{"compound": "SiO2 on Si(111) (model 2)", "system": "Si dangling bond (backed by three Si, a centre of the Pb family) near the interface, 1.6 Å into the Si from interface 1", "method": "HISS", "remark": "one site in one model; shallow levels aren't counted", "q(EF = E_VBM), Si [e]": 1, "stable charge state at the Si CBM [e]": -1}
{"compound": "low quartz (SiO₂)", "system": "Cu in an interstitial position complexed with a N dopant on an O site, charge +2, spin 1, about C1 symmetry, nucleus: O with 2 Si at 1.68 Å and 1 Cu at 1.91 Å, 3.75 Å from the atom with the most spin", "method": "HSE06", "¹⁷O A-tensor eigenvalue of smallest magnitude [MHz]": -5.71, "¹⁷O principal hyperfine coupling constant (middle by magnitude) [MHz]": -5.83, "¹⁷O HFC principal value Aii (greatest in magnitude) [MHz]": -17.5, "core-polarization contribution to the ¹⁷O isotropic hyperfine coupling constant [MHz]": 2.59}
{"compound": "the gas-phase dissociative ionization e⁻ + AcOMe → CH3OCO⁺ + CH3 + 2 e⁻", "system": "parent molecule: methyl acetate", "method": "B2GP-PLYP-D3(BJ)//ωB97X-D3(BJ)", "remark": "this method's mean absolute error is over its lab check's limit", "thermodynamic threshold (T = 0 K) [eV]": 11.23}
{"compound": "aqueous cleavage of the B-N bond of B(OH)2-NHBH2 (a cluster model of boron nitride) by water (helped by H3PO4)", "system": "extra explicit waters: 3, etchant: 1 M, mechanism: associative", "method": "PBE0-D3(BJ)/SMD//B3LYP-D4", "remark": "this method missed its lab check; the change with temperature is unreliable", "log10(k_Eyring/s⁻¹) per bond at 80 °C with 1 mol/L etchant": 0.7, "log10(k_Eyring/s⁻¹) per bond at 160 °C with 1 mol/L etchant": 1.1}